Computed values

According to DFT (PBEsol), a single titanium adatom on copper (111) subjected to 3% in-plane biaxial compression (remark: the same calculation in r2SCAN+rVV10 missed its lab check on metal adatoms) has an energy change on adsorbing an isolated atom on the surface (negative if bound) of -3.841 eV.
At the DFT (PBEsol) level, a single Cu adatom on Al(111) with Ag in a quarter of its top layer (remark: the same calculation in r2SCAN+rVV10 missed its lab check on metal adatoms; the added element's arrangement is assumed) shows an energy change on adsorbing an isolated atom on the surface (negative if bound) of -3.046 eV.